First-principles data

| Formula | Space group | Functional | Remark | Result |
|---|---|---|---|---|
| Ag4I3Cl | Pm-3m | GFN1-xTB (tight binding) | - | electron effective mass m* 0.49 m₀ |
| In2GaAlP4 | Pm, No. 6 | PBEsol+SOC | doubtful: it includes the strain energy of another functional's geometry | formation energy from the elements -0.31 eV per atom |